First-principles data

According to vdW-DF2, trigonal Sr3AsP (space group P3m1) (remark: doubtful: it includes the strain energy of another functional's geometry) has an energy relative to the composition-weighted average of Sr3P2 and Sr3As2 in their P-3m1 forms of 1.842 meV atom⁻¹.